r2SCAN+rVV10 shifted to the HSE06 gap gives triclinic C12H11NO7 (space group P-1) a refractive index at long wavelengths of 1.73, an electronic permittivity of 2.98, a refractive index at 589 nm of 1.78, a birefringence at long wavelengths of 0.294, a birefringence at 589 nm of 0.372 and a Abbe number of 17.

r2SCAN shifted to the HSE06 gap gives Tl2U3HfO12 (space group R-3m) a refractive index at long wavelengths of 2.03, an electronic permittivity of 4.11, a refractive index at 589 nm of 2.09, a birefringence at long wavelengths of 0.018, a birefringence at 589 nm of 0.007 and a Abbe number of 22.

r2SCAN+rVV10 shifted to the HSE06 gap gives triclinic C16H28Cl2N4NiO8 (space group P-1) a refractive index at long wavelengths of 1.62, an electronic permittivity of 2.62, a refractive index at 589 nm of 1.63, a birefringence at long wavelengths of 0.147, a birefringence at 589 nm of 0.159 and a Abbe number of 52.

r2SCAN shifted to the HSE06 gap predicts that orthorhombic La2N3OTa (space group Immm) has a refractive index at long wavelengths of 2.84, an electronic permittivity of 8.05, a refractive index at 589 nm of 3.25, a birefringence at long wavelengths of 0.337, a birefringence at 589 nm of 0.703 and an onset of direct absorption at 1 per μm of 1.91 eV.

r2SCAN shifted to the HSE06 gap predicts that monoclinic Ag2AuNpO6 (space group C2/m) has a refractive index at long wavelengths of 2.69, an electronic permittivity of 7.26, a refractive index at 589 nm of 3.00, a birefringence at long wavelengths of 0.289, a birefringence at 589 nm of 0.251 and an onset of direct absorption at 1 per μm of 1.61 eV.

r2SCAN+rVV10 shifted to the HSE06 gap predicts that triclinic C22H40N6NiO2 (space group P-1) has a refractive index at long wavelengths of 1.63, an electronic permittivity of 2.65, a refractive index at 589 nm of 1.64, a birefringence at long wavelengths of 0.087, a birefringence at 589 nm of 0.091 and a Abbe number of 63.

r2SCAN shifted to the HSE06 gap gives orthorhombic CdFNa2O4P (space group Pnma) a refractive index at long wavelengths of 1.59, an electronic permittivity of 2.52, a refractive index at 589 nm of 1.60, a birefringence at long wavelengths of 0.009, a birefringence at 589 nm of 0.010 and a Abbe number of 62.

r2SCAN+rVV10 shifted to the HSE06 gap gives trigonal Br6CsNaPt (space group P312) a refractive index at long wavelengths of 1.90, an electronic permittivity of 3.62, a refractive index at 589 nm of 2.02, a birefringence at long wavelengths of 0.004, a birefringence at 589 nm of 0.013 and a Abbe number of 8.2.

Measurements on Si (Fd-3m) find a refractive index of 3.42 (at 4000 nm). Measurements on Si (diamond, Fd-3m) find an electronic permittivity of 11.7 (300 K). r2SCAN shifted to the HSE06 gap gives type-V clathrate Si (space group P63/mmc) a refractive index at long wavelengths of 3.03, an electronic permittivity of 9.16, a refractive index at 589 nm of 3.38, a birefringence at long wavelengths of 0.012, a birefringence at 589 nm of 0.021 and an onset of direct absorption at 1 per μm of 2.45 eV.

r2SCAN shifted to the HSE06 gap gives rhombohedral O12S3SnZn (space group R3c) a refractive index at long wavelengths of 1.60, an electronic permittivity of 2.58, a refractive index at 589 nm of 1.62, a birefringence at long wavelengths of 0.004, a birefringence at 589 nm of 0.006 and a Abbe number of 60.

r2SCAN+rVV10 shifted to the HSE06 gap gives monoclinic C14H10CuO4 (space group P21/c) a refractive index at long wavelengths of 1.93, an electronic permittivity of 3.71, a refractive index at 589 nm of 2.03, a birefringence at long wavelengths of 0.612, a birefringence at 589 nm of 0.728 and a Abbe number of 11.

r2SCAN+rVV10 shifted to the HSE06 gap gives monoclinic Br6In2NaTl3 (space group C2/m) a refractive index at long wavelengths of 2.24, an electronic permittivity of 5.01, a refractive index at 589 nm of 2.42, a birefringence at long wavelengths of 0.024, a birefringence at 589 nm of 0.014 and an onset of direct absorption at 1 per μm of 2.49 eV.

r2SCAN shifted to the HSE06 gap predicts that trigonal K3O6Se2Tl (space group P-3) has a refractive index at long wavelengths of 1.79, an electronic permittivity of 3.22, a refractive index at 589 nm of 1.84, a birefringence at long wavelengths of 0.109, a birefringence at 589 nm of 0.123 and a Abbe number of 25.

r2SCAN shifted to the HSE06 gap gives trigonal HfO6Pt2 (space group P-31m) a refractive index at long wavelengths of 2.48, an electronic permittivity of 6.14, a refractive index at 589 nm of 2.60, a birefringence at long wavelengths of 0.174, a birefringence at 589 nm of 0.191 and a Abbe number of 16.

r2SCAN shifted to the HSE06 gap gives double perovskite Ba2MgO6Te a refractive index at long wavelengths of 1.91, an electronic permittivity of 3.64, a refractive index at 589 nm of 1.94, a Abbe number of 45, an onset of direct absorption at 1 per μm of 4.48 eV and a calculated onset above band gap of 0.55 eV.

r2SCAN shifted to the HSE06 gap predicts that monoclinic KMoO5Sb (space group P21/c) has a refractive index at long wavelengths of 1.93, an electronic permittivity of 3.72, a refractive index at 589 nm of 1.98, a birefringence at long wavelengths of 0.027, a birefringence at 589 nm of 0.030 and a Abbe number of 23.